Simulation summary

- GdVO3 (P-1): r2SCAN+U Curie–Weiss θ -12 K; vs experiment: GdVO3 (Pnma): Curie-Weiss temperature -40 K